1. symmetric (101)[010] tilt GB in CuAl₂ (θ phase) decorated with B interstitials, with 1.08 solute atoms per square nanometre: DFT (PBEsol) (remark: not checked against measurements; a lower structure of the clean boundary exists) E_seg (best site, relative to the matching site in bulk CuAl₂, negative if bound) -0.39 eV